Compound & Symmetry & Functional & Surface energy per unit area [J/m2] \\
\hline
FeMn5As4(31-1) slab & C2/m & r²SCAN & 0.8 \\